Crystal & Space group & Theory & Average volume per atom [Å³ per atom] \\
\hline
CaSr$_{3}$O$_{4}$ & Pm$\bar{3}$m & r2SCAN+D4 & 16.3 \\
WSi & P4/nmm & PET-OMAD-S (machine-learned potential) & 13.9 \\